Task: estimate the PBE result for a two-dimensional structure of cadmium dibromide (+1.5% in-plane biaxial strain) (remark: without LO-TO splitting).
Answer: highest zone-center phonon frequency 164 cm⁻¹

Task: estimate the PBE+U result for rhombohedral ZnMn<sub>3</sub>Cs<sub>4</sub>F<sub>12</sub> (space group R-3m).
Answer: largest spin moment on one atom 4.670 μB

Q: What does r2SCAN give for Li7Cr5O12 (space group C2/m)?
A: The largest spin moment on one atom is 2.870 μB.

Task: estimate the HSE06 result for a two-dimensional structure of HfSSe.
Answer: ionization potential 6.21 eV

Task: estimate the PBEsol result for rhombohedral GaB<sub>12</sub>C<sub>2</sub> (space group R-3m).
Answer: lattice constant a 5.628 Å, lattice constant c 12.78 Å, density 3.176 g/cm³, mean distance to the nearest neighbour 1.685 Å, shortest distance from B to its first shell of neighbours 1.586 Å and longest distance from B to its first shell of neighbours 1.881 Å

Q: What does r2SCAN give for a two-dimensional structure of SnCaSe<sub>2</sub>Te (remark: doubtful)?
A: The work function is 5.46 eV.

Q: What does PET-OMat-S (machine-learned potential) give for cubic AlMo<sub>6</sub>Ti (space group Pm-3) (uniaxial strain ε = -3% along [111])?
A: The energy relative to the unstrained cell is 10.50 meV/atom and the uniaxial stress, positive in tension is -7.035 GPa.

Q: What does SevenNet-0+D3(BJ) (machine-learned potential) give for hexagonal GaInTe<sub>2</sub> (space group P-6m2)?
A: The elastic constant C44 is 3.69 GPa.

Q: What does RPBE give for trigonal AISe (space group P3m1)?
A: The formation energy is -0.35 eV per atom.
In experiments on AgInSe2 (I-42d), the formation enthalpy is -241.8 kJ/mol, or -0.6265 eV/atom.

Q: What does PET-MAD-S 1.6 (machine-learned potential) give for TiVSi2 (space group Pmmm)?
A: The formation energy is -0.41 eV per atom.

Q: What does MACE-MPA-0 (machine-learned potential) give for rhombohedral Zn<sub>5</sub>MgTe<sub>6</sub> (space group R3)?
A: The volume is 30.7 Å³ per atom.

Q: What does MS2 give for monoclinic BiScLi<sub>2</sub>S<sub>4</sub> (space group C2/m)?
A: The volume is 19.6 Å³ per atom.

Q: What does PBE give for palladium?
A: The bulk modulus is 168 GPa.
In the lab, it shows a bulk modulus of 187 GPa (fcc).

Q: What does MACE-MPA-0 (machine-learned potential) give for Ti2CuAl (space group Cmmm) (at 2 GPa)?
A: The volume is 15.0 Å³ per atom.

Q: What does PBE+D3(BJ) give for hexagonal ReMo<sub>3</sub>S<sub>8</sub> (space group P-6m2) ((0001)-plane biaxial strain: +2.4%) (remark: doubtful)?
A: The density of states within about 0.4 eV of the Fermi level is 0.281 states/eV per atom.

Q: What does GFN1-xTB (tight binding) give for hexagonal MoSSe (space group P-6m2) (uniaxial strain ε = -1% along [11-20])?
A: The mean electron effective mass is 0.81 electron masses.